1. Y2SbTe [P4/mmm], on the lattice of In2SbTe: r2SCAN meta-GGA resistivity times mean free path, ρλ (in the basal plane) 19.73 10⁻¹⁶ Ω m², resistivity times mean free path, ρλ (along c) 19.59 10⁻¹⁶ Ω m²
2. D022 TaNi3: GGA-PBEsol resistivity times mean free path, ρλ (in the basal plane) 12.12 10⁻¹⁶ Ω m², resistivity times mean free path, ρλ (along c) 15.69 10⁻¹⁶ Ω m²
3. GaSbAs2 [R-3m]: r2SCAN meta-GGA resistivity times mean free path, ρλ (in the basal plane) 10.37 10⁻¹⁶ Ω m², resistivity times mean free path, ρλ (along c) 9.558 10⁻¹⁶ Ω m²
4. Pd [Fm-3m], +0.75% biaxial strain in the (111) plane: DFT-LDA resistivity times mean free path, ρλ (in the basal plane) 4.252 10⁻¹⁶ Ω m², resistivity times mean free path, ρλ (along c) 3.747 10⁻¹⁶ Ω m², energy relative to the unstrained cell 1.506 meV/atom, mean in-plane stress, positive in tension 2.324 GPa
5. YScPd2Ga2 [P-3m1]: GGA-PBEsol resistivity times mean free path, ρλ (in the basal plane) 14.72 10⁻¹⁶ Ω m², resistivity times mean free path, ρλ (along c) 9.266 10⁻¹⁶ Ω m², Poisson's ratio (Hill average) 0.326, longitudinal speed of sound in a polycrystal 4.631 km/s, transverse speed of sound in a polycrystal 2.353 km/s, elastic Debye temperature 298.9 K
6. YNi2Al [P4/mmm], on the lattice of ScNi2Al: GGA-PBEsol resistivity times mean free path, ρλ (in the basal plane) 8.956 10⁻¹⁶ Ω m², resistivity times mean free path, ρλ (along c) 7.171 10⁻¹⁶ Ω m²
7. WPt2Ni [I-4m2]: r2SCAN meta-GGA resistivity times mean free path, ρλ (in the basal plane) 8.080 10⁻¹⁶ Ω m², resistivity times mean free path, ρλ (along c) 24.44 10⁻¹⁶ Ω m²
8. CuO [P42/mmc]: r2SCAN meta-GGA resistivity times mean free path, ρλ (in the basal plane) 16.03 10⁻¹⁶ Ω m², resistivity times mean free path, ρλ (along c) 8.052 10⁻¹⁶ Ω m²
9. TiNb2 [I4/mmm]: N12 resistivity times mean free path, ρλ (in the basal plane) 4.373 10⁻¹⁶ Ω m², resistivity times mean free path, ρλ (along c) 7.259 10⁻¹⁶ Ω m²
10. PtGe [R-3m]: r2SCAN meta-GGA resistivity times mean free path, ρλ (in the basal plane) 9.123 10⁻¹⁶ Ω m², resistivity times mean free path, ρλ (along c) 9.692 10⁻¹⁶ Ω m²
11. Au2PtIn [I4/mmm]: r2SCAN meta-GGA resistivity times mean free path, ρλ (in the basal plane) 9.661 10⁻¹⁶ Ω m²
12. PtRh5 [P-62m]: GGA-PBEsol resistivity times mean free path, ρλ (in the basal plane) 4.733 10⁻¹⁶ Ω m², resistivity times mean free path, ρλ (along c) 2.766 10⁻¹⁶ Ω m², Poisson's ratio (Hill average) 0.332, longitudinal speed of sound in a polycrystal 5.560 km/s, transverse speed of sound in a polycrystal 2.787 km/s, elastic Debye temperature 387.9 K
13. Ti3NbPd2 [P4/mmm]: r2SCAN meta-GGA resistivity times mean free path, ρλ (in the basal plane) 7.064 10⁻¹⁶ Ω m², resistivity times mean free path, ρλ (along c) 14.38 10⁻¹⁶ Ω m², Poisson's ratio (Hill average) 0.399
14. SrGa3 [R-3m]: r2SCAN meta-GGA resistivity times mean free path, ρλ (in the basal plane) 17.80 10⁻¹⁶ Ω m², resistivity times mean free path, ρλ (along c) 21.28 10⁻¹⁶ Ω m²
15. WC-type MoP: r2SCAN meta-GGA resistivity times mean free path, ρλ (in the basal plane) 13.04 10⁻¹⁶ Ω m², resistivity times mean free path, ρλ (along c) 9.282 10⁻¹⁶ Ω m²
16. BaLu3 [P4/mmm], on the lattice of BaLa3: GGA-PBEsol resistivity times mean free path, ρλ (in the basal plane) 13.63 10⁻¹⁶ Ω m², resistivity times mean free path, ρλ (along c) 35.92 10⁻¹⁶ Ω m²
17. TaW2Ga [P4/mmm], on the lattice of TaV2Ga: r2SCAN meta-GGA resistivity times mean free path, ρλ (in the basal plane) 13.71 10⁻¹⁶ Ω m², resistivity times mean free path, ρλ (along c) 6.755 10⁻¹⁶ Ω m²
18. Ba2Ag [P-3m1]: r2SCAN meta-GGA resistivity times mean free path, ρλ (in the basal plane) 26.70 10⁻¹⁶ Ω m², resistivity times mean free path, ρλ (along c) 20.66 10⁻¹⁶ Ω m²
19. V2GaC [R3m], on the lattice of Ta2GaC: r2SCAN meta-GGA resistivity times mean free path, ρλ (in the basal plane) 12.19 10⁻¹⁶ Ω m², resistivity times mean free path, ρλ (along c) 27.25 10⁻¹⁶ Ω m²
20. Au, -0.75% uniaxial strain along [111]: r2SCAN meta-GGA resistivity times mean free path, ρλ (in the basal plane) 8.464 10⁻¹⁶ Ω m², resistivity times mean free path, ρλ (along c) 8.455 10⁻¹⁶ Ω m²
21. Ta [Im-3m], -1.2% uniaxial strain along [111]: MS-PBEl resistivity times mean free path, ρλ (in the basal plane) 4.103 10⁻¹⁶ Ω m², resistivity times mean free path, ρλ (along c) 4.155 10⁻¹⁶ Ω m², energy relative to the unstrained cell 1.166 meV/atom, uniaxial stress, positive in tension -1.888 GPa
22. NbNiSi [I4/mmm]: GGA-PBEsol resistivity times mean free path, ρλ (in the basal plane) 18.28 10⁻¹⁶ Ω m², resistivity times mean free path, ρλ (along c) 10.98 10⁻¹⁶ Ω m², Poisson's ratio (Hill average) 0.261, longitudinal speed of sound in a polycrystal 7.171 km/s, transverse speed of sound in a polycrystal 4.077 km/s, elastic Debye temperature 569.4 K
23. HfTiTaSn [P4mm]: r2SCAN meta-GGA resistivity times mean free path, ρλ (in the basal plane) 15.38 10⁻¹⁶ Ω m², resistivity times mean free path, ρλ (along c) 14.21 10⁻¹⁶ Ω m²
24. SrMgCu2Ge2 [P-3m1]: GGA-PBEsol resistivity times mean free path, ρλ (in the basal plane) 13.35 10⁻¹⁶ Ω m², resistivity times mean free path, ρλ (along c) 16.85 10⁻¹⁶ Ω m², Poisson's ratio (Hill average) 0.235, longitudinal speed of sound in a polycrystal 4.793 km/s, transverse speed of sound in a polycrystal 2.820 km/s, elastic Debye temperature 351.6 K